compound & system & method & remark & result \\
\hline
amorphous SiO$_2$ surface with an OH density of 4.1 nm⁻² & reaction [CH3O3S]* + HfCp(NMe2)3 → NMe2* + [CH3O3S]Hf(C5H5)(NMe2)2 (HfCp(NMe2)3 = (cyclopentadienyl)tris(dimethylamido)hafnium) at a full inhibitor layer of methanesulfonic acid (bound by MeSO3H + OH* → CH3SO3* + H2O; 3.4 per nm²), 1.45 nm² supercell, gas pressure 10 Pa & transition-state theory on optB88-vdW//r²SCAN+rVV10 & not checked against measurements; one patch of a glass that a learned potential made; the slab has a lower form; with estimated vibrations & log10 of the rate coefficient for desorption of the gaseous product in s⁻¹ at 250 °C 11.1 \\
aminated monoclinic HfO2(001), with 3.8 bridging NH2 and 3.8 bridging OH per nm² & etch step HF(g) → F (on 1 Hf) + H (on 1 O) (HF splitting its H-F bond, starting over Hf and O), 1.06 nm² cell & ωB97M-V//r²SCAN+rVV10 & not checked against measurements; the surface is metastable, as it has a lower form & ΔE$_{rxn}$ (separated reactants → product) -1.32 eV; relative energy of the most energetically favourable product found for the same dissociation (separated reactants taken as zero, bonding possibly unlike that in the equation) -1.51 eV \\